DFT results

Crystal & Space group & System & Theory & Elastic stiffness C′_33 (x′_3 along the plane normal) [GPa] \\
\hline
zirconium silicide (ZrSi2) & Cmcm, #63 & brittle cleavage parallel to the (101) crystallographic plane, C49 structure, axes c < a < b, cut through an atomic plane whose atoms are split between the two faces, Si outermost on one face and Zr and Si on the other & r²SCAN & 304 \\